Within r2SCAN meta-GGA, HfTa2Nb3N6 (Pm) is found to have an electronic DOS in a window of about ±0.4 eV centered on the Fermi energy of 0.268 states/eV per atom.